Calculated properties

When Cs2MnCl4Br2 (I4/mmm, tetragonal) is calculated with DFT-PBEsol, the net spin moment is 0.33 μB/atom.
We ran DFT (LDA) on Pt2Fe7 (P-31m) and found that its net spin moment is 2.15 μB/atom.
We ran AM05 on RbMnSe2 (I-4m2, tetragonal) and found that its net spin moment is 1.00 μB/atom.
When copper(II) metavanadate (CuV2O6) (P-1, triclinic) is calculated with rMS-RPBEl, the net spin moment is 0.11 μB/atom.
We ran DFT (LDA) on LaFe2 (Fd-3m) and found that its net spin moment is 1.01 μB/atom.
We ran r²SCAN+rVV10 on Ni7Ge (Fm-3m, cubic) (+3.6% biaxial strain in (001), no Poisson relaxation) and found that its net spin moment is 0.50 μB/atom.
We ran rMS-RPBEl on TlNiF6 (R-3, rhombohedral) and found that its net spin moment is 0.12 μB/atom.
We ran DFT-PBEsol on Li3UO4 (I4/mmm, tetragonal) (ε = +3% along [100], all other strain components zero) and found that its net spin moment is 0.12 μB/atom.